Computed values

Q: What does RPBE give for oxygen vacancy near the a-HfO2/a-SiO2 interface (model 2) (1.2 Å into the amorphous SiO2 from interface 1, total charge 0, reaction: Si-Si + HF → Si-F + H-Si) (remark: one path at one site in one model; an end point may not be fully relaxed; may include a change elsewhere in the stack; the reactants have a lower arrangement; not checked against measurements)?
A: The energy of the initial state with respect to the neutral site plus free HF is 0.03 eV.

Task: estimate the RPBE result for GeO2/Ge(001) interface with a nearby oxygen vacancy (1.9 Å into the amorphous GeO2 from interface 1, total charge 0, reaction: Ge-Ge + HF → Ge-F + H-Ge) (remark: one path at one site in one model; an end point may not be fully relaxed; not checked against measurements).
Answer: energy of the initial state with respect to the neutral site plus free HF 0.22 eV and relative energy of the transition state (zero: separated neutral site and HF gas molecule) 1.79 eV